LiSrPO$_4$ [P6$_1$, #169] by r²SCAN => average volume per atom 12.7 Å³ per atom
Cu2HgGeTeS3 [Cm] by r²SCAN => average volume per atom 21.9 Å³ per atom